| Formula | Space group | Case | Method | Remark | Electron affinity (EA) [eV] |
|---|---|---|---|---|---|
| AgInMo2O8 | P-3m1 | (10-12) facet, O (out of MoO4) termination above MoO3 (out of MoO4) and AgIn, from the bulk band edges | r²SCAN | - | 4.03 |
| natrochalcite-type NaCo2Mo2O10H3 | - | (1 1 0) facet, H termination above O, CoH (out of NaCoH) and O, from the bulk band edges | r2SCAN+U | - | 2.17 |
| Ba2CuWO6 | I4/mmm | (0 0 1) facet, half a layer of Ba termination above O, from the bulk band edges | HSE | - | 0.51 |
| PN2H | P212121 | (1 0 0) facet, H (out of NH) termination above N, N (out of NH) and P, from the bulk band edges | r²SCAN | - | -0.52 |
| CaZn2(PO4)2 | P-1 | (001) surface, ending in O over Zn, from the bulk band edges | r²SCAN | - | 3.57 |
| MnCN2 | R-3m | (10-14) facet, N termination above MnC, from the bulk band edges | r²SCAN | - | 3.25 |
| DyFeO3 orthoferrite | - | (0 0 1) facet, 2 O termination above O, from the bulk band edges | r2SCAN+U | 4f levels left out | 3.28 |
| Rb2TiBr6 | Fm-3m | (331) surface, ending in 2 Br (out of RbBr3) over RbBr (out of RbBr3) and Ti, from the bulk band edges | HSE | - | 4.48 |
| CdCl2-type NiI2 | R-3m | (10-110) surface, ending in I over Ni, from the bulk band edges | r2SCAN+U+rVV10 | - | 4.41 |
| Ca6Sb3P | P21/c | (1 0 -1) facet, Ca termination above Ca and Ca, from the bulk band edges | HSE | - | 2.25 |
| Ag4SiO4 | P42/n | (1 1 1) facet, O termination above Ag, from the bulk band edges | r²SCAN | - | 4.84 |
| YMoB4 | Pbam | (0 1 0) facet, B termination above B and Y, from the bulk band edges | HSE | - | 4.07 |
| Ca2ScRuO6 | P21/c | (0 1 0) facet, O termination above O and Ca, from the bulk band edges | r²SCAN | - | 4.91 |
| Li2NbF6 | P-31m | (10-11) facet, F termination above F and Li, from the bulk band edges | r²SCAN | - | 4.38 |
| BeCdGe2P4 | I-4 | (100) surface, ending in half a plane of P over P, from the bulk band edges | HSE | - | 3.82 |
| Sr6Mg7H26 | C2/m | (0 1 0) facet, half a layer of Mg2H16 termination above Sr6Mg5H10, from the bulk band edges | r²SCAN | - | 2.07 |
| Sb3AsTe6 | P21/m | (1 0 -1) facet, Te termination above As, Te and Sb, from the bulk band edges | r2SCAN+rVV10 | - | 4.63 |
| Mg(NO3)2 | Pa-3 | (1 0 0) facet, half a layer of Mg termination above O, from the bulk band edges | HSE | - | 3.46 |
| Ba2Si5N8 | Pmn21 | (010) surface, ending in Si over 2 N, from the bulk band edges | HSE | - | 0.28 |
| Sr2MnTeO6 | I4/m | (0 0 1) facet, half a layer of Sr termination above O, from the bulk band edges | HSE | - | 1.12 |
| SrO2 | I4/mmm | (1 1 0) facet, SrO2 termination above SrO2, from the bulk band edges | r²SCAN | - | 0.21 |
| SrRh2F11 | I4/mcm | (1 0 1) facet, F termination above F, from the bulk band edges | HSE | - | 8.17 |
| NaAlH4 | I41/a | (101) surface, ending in H over H, Al and H, from the bulk band edges | HSE | - | 2.41 |
| Al2(HPO3)3 | P63/m | (11-22) surface, ending in H over 2 O (out of PO3), Al2HPO2 (out of Al2HP2O2), O, P (out of Al2HP2O2), PO (out of PO3), H and 2 O, from the bulk band edges | r²SCAN | - | 0.30 |
| MgZn2S3 | Cmc21 | (110) surface, ending in MgZnS2 over MgZnS2, from the bulk band edges | HSE | - | 2.97 |
| Ca5Si2N6 | C2/m | (0 0 1) facet, half a layer of Ca termination above Si, from the bulk band edges | HSE | The ionisation energy lies outside the usual range, so it may be wrong | -1.82 |
| beta-K2SO4-type Rb2ZnBr4 | - | (0 1 0) facet, Br termination above Rb2ZnBr2, from the bulk band edges | HSE | - | 2.41 |
| As2Se3 | C2/m | (001) surface, ending in As over Se, from the bulk band edges | r2SCAN+rVV10 | - | 4.15 |
| Cd2TeSe | P3m1 | (11-20) facet, Cd2TeSe termination above Cd2TeSe, from the bulk band edges | HSE | - | 4.62 |
| BaV4O9 | P2/c | (1 0 -1) facet, O termination above O, from the bulk band edges | r2SCAN+U | - | 4.64 |
| Sr3SiO5 | P4/ncc | (0 0 1) facet, half a layer of Sr termination above O, from the bulk band edges | HSE | - | -2.74 |
| CaMg2(SO4)3 | P63/m | (11-20) surface, ending in 2 O over 2 O, S and 2 S, from the bulk band edges | r²SCAN | - | 2.93 |